Computed values

DFT-r2SCAN run on SrPdCuZn2 (Imm2, no. 44) finished: (ρλ)_max (worst transport axis) = 18.1 ×10⁻¹⁶ Ω m²
DFT-r2SCAN run on Ca3Au4Zn2 (C2/m, no. 12) finished: (ρλ)_max (worst transport axis) = 20.9 ×10⁻¹⁶ Ω m²
DFT-r2SCAN run on Ca3ScSn12 (P4/mmm) finished: (ρλ)_max (worst transport axis) = 21.3 ×10⁻¹⁶ Ω m²
r2SCAN+rVV10 run on SrPtAuBi2 (P21/m, no. 11) finished: (ρλ)_max (worst transport axis) = 51.6 ×10⁻¹⁶ Ω m²
DFT-r2SCAN run on Y4Mg3Ru2 (P2/m, no. 10) finished: (ρλ)_max (worst transport axis) = 28.2 ×10⁻¹⁶ Ω m²
DFT-r2SCAN run on Ti3NiPd3As4 (Pm, no. 6) finished: (ρλ)_max (worst transport axis) = 141 ×10⁻¹⁶ Ω m²
r2SCAN+rVV10 run on Y5Ni2Te2 (Cmcm, no. 63) finished: (ρλ)_max (worst transport axis) = 55.8 ×10⁻¹⁶ Ω m²
DFT-r2SCAN run on Mg6Rh (Cmcm, no. 63) finished: (ρλ)_max (worst transport axis) = 19.1 ×10⁻¹⁶ Ω m²
DFT-r2SCAN run on Mg2NiCuGa4 (Amm2) finished: (ρλ)_max (worst transport axis) = 20.1 ×10⁻¹⁶ Ω m²
DFT-r2SCAN run on IrGe2 (C2/m) finished: (ρλ)_max (worst transport axis) = 35.6 ×10⁻¹⁶ Ω m²
DFT-r2SCAN run on PtAg3 (C2/m) finished: (ρλ)_max (worst transport axis) = 13.2 ×10⁻¹⁶ Ω m²
DFT-r2SCAN run on HfMnRu2 (P4/mmm, no. 123) finished: (ρλ)_max (worst transport axis) = 13.6 ×10⁻¹⁶ Ω m², transport spin polarisation = 1 %
DFT-r2SCAN run on Hf2Ir5Pt (Pbam, no. 55) finished: (ρλ)_max (worst transport axis) = 15.7 ×10⁻¹⁶ Ω m²
DFT-r2SCAN run on Sc4Zn3Ga (R-3m, no. 166) finished: (ρλ)_max (worst transport axis) = 14.8 ×10⁻¹⁶ Ω m²
DFT-r2SCAN run on TaRhCu2 (I-4m2) finished: (ρλ)_max (worst transport axis) = 39.8 ×10⁻¹⁶ Ω m²
DFT-r2SCAN run on SrNiRhP2 (I-4m2) finished: (ρλ)_max (worst transport axis) = 25.5 ×10⁻¹⁶ Ω m²
DFT-r2SCAN run on Ca2Zn4In3Ga (P-4m2, no. 115) finished: (ρλ)_max (worst transport axis) = 15.5 ×10⁻¹⁶ Ω m²
DFT-r2SCAN run on Y4AuS2 (Cmcm, no. 63) finished: (ρλ)_max (worst transport axis) = 54.2 ×10⁻¹⁶ Ω m²
DFT-r2SCAN run on Zr2CuZn (P4/mmm, no. 123) finished: (ρλ)_max (worst transport axis) = 12.6 ×10⁻¹⁶ Ω m²
DFT-r2SCAN run on shandite-type Ni3Pb2Se2 (R-3m, no. 166) finished: (ρλ)_max (worst transport axis) = 38.4 ×10⁻¹⁶ Ω m², transport spin polarisation = 25 %
DFT-r2SCAN run on Sc2BiP (R-3m, no. 166) finished: (ρλ)_max (worst transport axis) = 44.2 ×10⁻¹⁶ Ω m²
r2SCAN+U run on CsTi3F9 (C2/m, no. 12) finished: (ρλ)_max (worst transport axis) = 849 ×10⁻¹⁶ Ω m², transport spin polarisation = 100 %
DFT-r2SCAN run on BaLa2Ga6 (P6/mmm) finished: (ρλ)_max (worst transport axis) = 25.8 ×10⁻¹⁶ Ω m²
DFT-r2SCAN run on MgNbNi2Sn2 (R3m, no. 160) finished: (ρλ)_max (worst transport axis) = 72.7 ×10⁻¹⁶ Ω m²